Computed values

Compound; System; Method; Remark; Result
a 5-layer stack of WSe2 in AbA BcB CbC AcA CbC stacking; sites lettered from the bottom, anions in capitals; optB86b-vdW; "not checked against measurements; sensitive to the choice of valence shells"; interlayer binding energy per interface 24.98 meV/Å²
bilayer of SnSSe (Se-Sn-S from the bottom) on SnSSe (S-Sn-Se from the bottom) sliding from AbC AbC to AbC BcA stacking; sites labeled bottom to top, uppercase for anions and lowercase for cations; LDA; "not checked against measurements; the LDA lacks long-range dispersion"; interlayer binding energy for AbC AbC stacking 12.55 meV/Å²
an antiparallel bilayer of CdI2-type ZnCl2 on HfS2 sliding from AbC AcB to AbC BaC stacking; sites lettered from the bottom, anions in capitals, strained to a common lattice; LDA; "not checked against measurements; the LDA lacks long-range dispersion"; E_bind in the AbC AcB configuration 8.90 meV/Å²
a bilayer of PtSSe (Se-Pt-S from the bottom) on HfS2 sliding from AbC AcB to AbC BaC stacking; sites lettered from the bottom, anions in capitals, strained to a common lattice; r2SCAN+rVV10; not checked against measurements; "E_bind in the AbC AcB configuration 17.82 meV/Å²; sliding energy barrier from AbC AcB stacking 22.18 meV per unit cell; sliding barrier per area out of AbC AcB stacking 1.958 meV/Å²; sliding energy barrier from AbC BaC stacking 6.02 meV per unit cell; peak interlayer shear stress (AbC AcB start) 396 MPa"
a 5-layer stack of MoSe2 in AbA CaC BcB CaC AbA stacking; sites lettered from the bottom, anions in capitals; optB86b-vdW; "not checked against measurements; sensitive to the choice of valence shells"; interlayer binding energy per interface 24.97 meV/Å²
a parallel bilayer of GaSe-type InS on ZrSe2 sliding from AbC AbbA to AbC BccB stacking; sites lettered from the bottom, anions in capitals, strained to a common lattice; rev-vdW-DF2; "not checked against measurements; sensitive to the choice of valence shells"; "interlayer binding energy (in AbC AbbA stacking) 17.98 meV/Å²; ΔEs per unit cell, starting from AbC AbbA stacking 28.30 meV per unit cell; sliding barrier per area out of AbC AbbA stacking 2.236 meV/Å²; ΔEs per unit cell, starting from AbC BccB stacking 6.79 meV per unit cell; peak interlayer shear stress (out of AbC AbbA stacking) 439 MPa"
a bilayer of GaSe-type Ga2SSe (S-Ga-Ga-Se from the bottom) sliding from AbbA BaaB to AbbA CbbC stacking; sites lettered from the bottom, anions in capitals; optB86b-vdW; "not checked against measurements; sensitive to the choice of valence shells"; "interlayer binding energy (in AbbA CbbC stacking) 18.83 meV/Å²; barrier to interlayer sliding starting from AbbA CbbC stacking 14.35 meV per unit cell; sliding barrier per area (out of AbbA CbbC stacking) 1.221 meV/Å²; activation energy for interlayer sliding from AbbA BaaB stacking 12.83 meV per unit cell; peak interlayer shear stress (out of AbbA CbbC stacking) 295 MPa"